First-principles data

crystal, space group, theory, wavenumber of the lowest-lying optical phonon at the Brillouin zone centre (negative if imaginary) [cm-1]
wurtzite CdTe, "P63mc, #186", PBEsol, 26.92